DFT (PBEsol) run on In3AlN4 (P3m1) finished: compression modulus = 149 GPa
HSE06@PBE run on Mg₃ZnSi₂O₈ (No. 166), +2.4% biaxial (0001) strain at constant perpendicular cell length finished: calculated energy gap = 4.90 eV
DFT (PBE) run on BaSrHfSnO6 (Pmmm) (remark: without LO-TO splitting) finished: highest Γ-point phonon frequency = 759 1/cm
DFT (PBE) run on Ti₈Mo₄CN₃ (No. 164) finished: calculated energy gap = 0.00 eV